DFT results

Compound	System	Theory	Remark	Result
SiO2/Si(001)	In on Si's site with added H (charge 0; 3.2 Å into the Si from the interface; nearest its centre are H at 1.0 Å, In at 1.0 Å and Si at 2.3 Å) in a stack	PBEsol on HSE06 geometries	atoms' shifts narrowly missed their lab check; one small model of the interface	initial-state Si 2p binding-energy shift caused by the defect (one atom 3.6 Å from the defect's centre) 0.16 eV; initial-state Si 2p binding-energy shift caused by the defect (one atom 3.7 Å from the defect's centre) 0.07 eV; initial-state Si 2p binding-energy shift caused by the defect (one atom 3.8 Å from the defect's centre) 0.10 eV; initial-state Si 2p binding-energy shift caused by the defect (one atom 3.9 Å from the defect's centre) 0.12 eV; initial-state O 1s binding-energy shift caused by the defect (one atom 4.1 Å from the defect's centre) 0.11 eV; initial-state Si 2p binding-energy shift caused by the defect (mean over 2 atoms 4.3 Å from the defect's centre) -0.01 eV
m-HfO2(001) on a-SiO2	O vacancy (charge 0; 0.6 Å into the amorphous SiO2 from the interface; nearest its centre are Si at 1.3 Å, Hf at 1.9 Å and O at 2.1 Å) in a stack	PBEsol on HSE06 geometries	atoms' shifts narrowly missed their lab check; one small model of the interface	initial-state Si 2p binding-energy shift caused by the defect (one atom 1.3 Å from the defect's centre) -0.56 eV; initial-state Hf 4f binding-energy shift caused by the defect (one atom 1.9 Å from the defect's centre) 0.28 eV; initial-state O 1s binding-energy shift caused by the defect (one atom 2.1 Å from the defect's centre) -0.10 eV; initial-state O 1s binding-energy shift caused by the defect (one atom 2.6 Å from the defect's centre, the 3rd highest in value of 3 sorts there) -0.17 eV; initial-state O 1s binding-energy shift caused by the defect (one atom 2.6 Å from the defect's centre, the 2nd highest in value of 3 sorts there) 0.09 eV; initial-state O 1s binding-energy shift caused by the defect (one atom 2.6 Å from the defect's centre, the highest in value of 3 sorts there) 0.19 eV